Crystal; Functional; Remark; Result
Se-Ge glass (18 at.% Ge, balance Se); r²SCAN with HSE06's shift; a learned potential made the glass; refractive index at 1550 nm 2.509
amorphous Zn60Ge20Sn20 oxide; r²SCAN; a learned potential made the glass; static dielectric constant 12.3
silicon strontium tantalum oxide glass (Sr/(Si+Sr+Ta) = 0.39, Ta/(Si+Sr+Ta) = 0.22); HSE06; a learned potential made the glass; theoretical gap with tail states 5.29 eV
HfAlON glass (28.1 at.% Hf, 9.4 at.% Al, 46.9 at.% O and 15.6 at.% N); r²SCAN with HSE06's shift; a learned potential made the glass; "theoretical Tauc gap 3.76 eV; refractive index at 633 nm 2.202"
HfAlON glass (21.9 at.% Hf, 16.5 at.% Al, 48.1 at.% O and 13.6 at.% N); r²SCAN+rVV10; a learned potential made the glass; "density 7.436 g/cm³; Young's modulus 158 GPa; mean coordination of the cations 5.44; mean bond length 2.018 Å; formation energy -3.04 eV/atom"
zirconium scandium oxide glass (Zr0.94Sc0.06O1.97); r²SCAN; a learned potential made the glass; static dielectric constant 23.4
amorphous In51Zn30Si19 oxide; r²SCAN with HSE06's shift; a learned potential made the glass; refractive index at 633 nm 1.960
Te-As glass (41 at.% As, balance Te); a learned potential; -; "density 5.434 g/cm³; number density 30.87 atoms/nm³; mean coordination 2.60"
Se-As-Ge-Ga glass (24 at.% As, 11.5 at.% Ge and 10 at.% Ga, balance Se); HSE06; a learned potential made the glass; theoretical gap without tail states 2.19 eV
LaSiTiON glass (18.6 at.% La, 18.2 at.% Si, 1.9 at.% Ti, 47.1 at.% O and 14.1 at.% N); a learned potential; -; "density 4.746 g/cm³; number density 69.02 atoms/nm³; mean coordination of the cations 5.626"
Nb-doped Ta2O5 glass (24 cation % Nb); r²SCAN; a learned potential made the glass; static dielectric constant 21.2
tin indium silicon oxide glass (Sn0.78In0.17Si0.05O1.915); r²SCAN+rVV10; a learned potential made the glass; "density 6.403 g/cm³; Young's modulus 123 GPa; mean coordination of the cations 5.74; mean bond length 2.067 Å; formation energy -1.80 eV/atom"
hafnium lanthanum oxide glass (Hf0.8La0.2O1.9); r²SCAN+rVV10; a learned potential made the glass; "density 8.653 g/cm³; Young's modulus 136 GPa; mean coordination of the cations 6.55; mean bond length 2.200 Å; formation energy -3.75 eV/atom"
silicon calcium aluminum oxide glass (Ca/(Si+Ca+Al) = 0.32, Al/(Si+Ca+Al) = 0.12); r²SCAN with HSE06's shift; a learned potential made the glass; "theoretical Tauc gap 6.53 eV; refractive index at 633 nm 1.588"
Si0.3C0.5N0.2:H glass (30 at.% H, mass density 2.375 g cm⁻³); r²SCAN+rVV10; a learned potential made the glass; "Young's modulus 169 GPa; mean coordination 3.59; mean bond length 1.730 Å; formation energy -0.151 eV/atom; pressure 3.4 GPa"
SiYON glass (22.9 at.% Si, 16.6 at.% Y, 39.9 at.% O and 20.6 at.% N); r²SCAN; a learned potential made the glass; theoretical gap with tail states 3.29 eV